First-principles data

tantalum disilicide [P6_222], Sc atom occupying a Si lattice site (Sc(Si)) by optB86b-vdW on r2SCAN geometries (remark: not checked against measurements) → solution energy (against bulk Sc and bulk Si) 1.16 eV
molybdenum monocarbide [P-6m2], Rh hopping between interstitial positions by r²SCAN → Bader charge of Rh (in the lowest state) -0.39 e, magnetic moment of Rh (in the lowest state) 0 μB, relaxation volume (in the lowest state) 18.3 Å³, shortest Rh-C distance (in the lowest state) 2.03 Å, shortest Rh-Mo distance (in the lowest state) 2.27 Å
amorphous In-Ga oxide (In:Ga = 1:2), In atom (bonded to 6 O at 2.05 to 2.36 Å), defect-free, quenched sample 8 by LAK on r2SCAN geometries (remark: such values missed their lab check, which had only other elements; a learned potential made the glass) → quadrupole coupling C_Q of ¹¹⁵In -345 MHz
Co diffusion along the coincidence interface of Cu(111) with C-terminated 3C-SiC(-1-1-1), matched at 13:9 surface cells, rotated by 13.9°, SiC strained by -1.4% and -1.4% by GGA-PBEsol (remark: the same calculation in r2SCAN missed its lab check; an idealized interface) → activation energy including any defect formation (along [-101]) 1.60 eV, activation energy including any defect formation (along [1-21]) 1.60 eV, activation energy in the easiest direction minus the bulk's -0.77 eV, activation energy in the easiest direction minus the bulk's, plus the segregation energy -0.90 eV
gallium nitride, F–Cd complex (F(N)–Cd(Ga)), charge 0, spin 1/2, about C1 symmetry, nucleus: Cd with 3 N at 2.15 to 2.18 Å and 1 F at 2.36 Å, part of the defect, 3.13 Å from the atom with the most spin by HSE (remark: this charge is never the stable one; the isotropic part lacks core polarization) → principal ¹¹¹Cd hyperfine value (smallest in size) -563 MHz, principal ¹¹¹Cd hyperfine value (middle in size) -567 MHz, principal ¹¹¹Cd hyperfine value (largest in size) -672 MHz
amorphous Ga-Zn oxide (Ga:Zn = 5:1), Ga atom (with a share of the trapped electrons; neighbours O at 1.89, 1.90 and 1.94 Å; nearest metal Ga at 2.49 Å; 1.51 Å from the defect) at an O vacancy (charge 0; the missing O was bonded to 3 Ga; nearest metals Ga at 1.5 Å, Ga at 1.5 Å, Ga at 2.4 Å, Ga at 2.9 Å and Ga at 3.3 Å) by HSE06 on r2SCAN geometries (remark: such values missed their lab check; a learned potential made the glass) → quadrupole coupling C_Q of ⁷¹Ga -21.1 MHz, field-gradient asymmetry η 0.24
gas-phase protolysis Ta((CH3)3CN)(N(CH3)2)3 + (CH3)3CNH2 → Ta((CH3)3CNH)((CH3)3CN)(N(CH3)2)2 + HN(CH3)2 by ωB97M-V//ωB97X-D3(BJ) → Eckart tunneling factor at the highest transition state (100 °C) 2.8, Eckart tunneling factor at the highest transition state (200 °C) 2, Eckart tunneling factor at the highest transition state (300 °C) 1.7, Eckart tunneling factor at the highest transition state (400 °C) 1.5
La at a Hf site in the (101) twin boundary of the monoclinic HfO2 polymorph, charge -1, one solute atom per 0.82 nm² by DD-PBE0 (remark: not checked against measurements; no finite-size charge correction) → segregation energy from a substitutional site in bulk HfO2 (negative if bound) (most stable site) -0.78 eV